Simulation summary

Formula	Symmetry	System	Method	Remark	Result
LaVO4	P21/c	-	SCAN+rVV10	doubtful: it includes the strain energy of another functional's geometry	E_f -3.39 eV/atom
HgCd2Te3	Pmn21	(100) surface plane, 6.9-Å-thick slab	HSE06	-	E_vac − E_CBM 3.67 eV
CdSeO4	Pmn21	(100) surface plane, 13.1-Å-thick slab	HSE06@PBE	-	ionization potential (IP) 9.24 eV
scheelite-type LuPO4	-	(001) surface plane, 13.7-Å-thick slab	r2SCAN+rVV10	-	surface energy σ 1.12 J/m^2